First-principles data

When an O atom (bonded to 2 In, 1 Ga and 1 Zn; 3.64 Å from the defect) at interstitial H (charge -1; as H on metal; nearest metals Zn at 1.7 Å, In at 2.1 Å, Zn at 2.9 Å, Ga at 3.0 Å and In at 3.2 Å) in amorphous InGaZnO$_{4}$ is calculated with LAK on r²SCAN geometries (remark: such values missed their lab check; a learned potential made the glass; usually not the lowest form at this charge; includes a lasting rearrangement of the glass; the sign means little, as η is near 1), the quadrupole coupling C_Q of ¹⁷O is -2.12 MHz.
We ran HSE06 on r²SCAN geometries on an O atom (bonded to 1 Ga and 2 Zn at 1.85 to 1.93 Å) in amorphous 4:2:3 indium-gallium-zinc oxide (defect-free, quenched sample 2) (remark: such values missed their lab check; a learned potential made the glass) and found that its quadrupole coupling C_Q of ¹⁷O is 6.00 MHz.